When a single Co adatom on the Zn(0001) surface is calculated with transition-state theory on PBEsol with r2SCAN+rVV10's prefactor (remark: the same calculation in r2SCAN+rVV10 missed its lab check on barriers; the adatom is metastable, as it's lower once it enters or rearranges the surface; functionals disagree on its spin; the prefactor is assumed, and may be tenfold off), the site-exchange rate per path with a top-layer atom, 25 °C is 92 s⁻¹, the site-exchange rate per path with a top-layer atom, 100 °C is 12000 s⁻¹, the site-exchange rate per path with a top-layer atom, 250 °C is 3.1e+06 s⁻¹ and the site-exchange rate per path with a top-layer atom, 400 °C is 6.8e+07 s⁻¹.
When a single Ta adatom on Pd(100) is calculated with transition-state theory on PBEsol (remark: the same calculation in r2SCAN+rVV10 missed its lab check on barriers; the adatom is metastable, as it's lower once it enters or rearranges the surface; the prefactor is assumed, and may be tenfold off), the site-exchange rate per path with a top-layer atom, 25 °C is 1.5e+08 s⁻¹, the site-exchange rate per path with a top-layer atom, 100 °C is 1.1e+09 s⁻¹, the site-exchange rate per path with a top-layer atom, 250 °C is 1.1e+10 s⁻¹ and the site-exchange rate per path with a top-layer atom, 400 °C is 3.8e+10 s⁻¹.
When a single Pt adatom on Cu(100) under 3% of biaxial compression is calculated with transition-state theory on RPBE with r2SCAN+rVV10's prefactor (remark: not checked against measurements; the prefactor is assumed, and may be tenfold off), the site-exchange rate per path with a top-layer atom, 25 °C is 0.010 s⁻¹, the site-exchange rate per path with a top-layer atom, 100 °C is 8.0 s⁻¹, the site-exchange rate per path with a top-layer atom, 250 °C is 16000 s⁻¹ and the site-exchange rate per path with a top-layer atom, 400 °C is 1.1e+06 s⁻¹.
When a single Mg adatom on the Au(100) surface is calculated with transition-state theory on PBEsol with r2SCAN+rVV10's prefactor (remark: the same calculation in r2SCAN+rVV10 missed its lab check on barriers; the prefactor is assumed, and may be tenfold off), the site-exchange rate per path with a top-layer atom, 25 °C is 3.9e+06 s⁻¹, the site-exchange rate per path with a top-layer atom, 100 °C is 6.8e+07 s⁻¹, the site-exchange rate per path with a top-layer atom, 250 °C is 1.8e+09 s⁻¹ and the site-exchange rate per path with a top-layer atom, 400 °C is 1.1e+10 s⁻¹.
When a single Au adatom on the Ag(110) surface is calculated with transition-state theory on r2SCAN+rVV10 (remark: this method missed its lab check on barriers; the prefactor is assumed, and may be tenfold off), the site-exchange rate per path with a top-layer atom, 25 °C is 3.1e+07 s⁻¹, the site-exchange rate per path with a top-layer atom, 100 °C is 2.7e+08 s⁻¹, the site-exchange rate per path with a top-layer atom, 250 °C is 3.2e+09 s⁻¹ and the site-exchange rate per path with a top-layer atom, 400 °C is 1.2e+10 s⁻¹.
When a single Ag adatom on the Rh(110) surface is calculated with transition-state theory on r2SCAN+rVV10 with PBEsol's prefactor (remark: this method missed its lab check on barriers; the slab's magnetism may be an artefact; the prefactor is assumed, and may be tenfold off), the site-exchange rate per path with a top-layer atom, 25 °C is 6.1e-05 s⁻¹, the site-exchange rate per path with a top-layer atom, 100 °C is 0.13 s⁻¹, the site-exchange rate per path with a top-layer atom, 250 °C is 760 s⁻¹ and the site-exchange rate per path with a top-layer atom, 400 °C is 95000 s⁻¹.